Within HSE06 hybrid DFT, the (V(O)–Lu(Hf)) defect complex in monoclinic HfO2 (charge 0, spin 1/2, on the O site with 3 Hf at a mean 2.08 Å, about C1 symmetry, nucleus: Hf with 6 O at 2.04 to 2.23 Å, 3.44 Å from the atom with the most spin) (remark: hardly checked against measurements for such a metal; the orbital term is left out, and may be large; the isotropic part lacks core polarization) is found to have a ¹⁷⁷Hf A-tensor eigenvalue of smallest magnitude of 70.2 MHz, a ¹⁷⁷Hf principal hyperfine coupling constant (middle by magnitude) of 74.0 MHz and a hafnium-177 hyperfine interaction tensor eigenvalue farthest from zero of 102 MHz.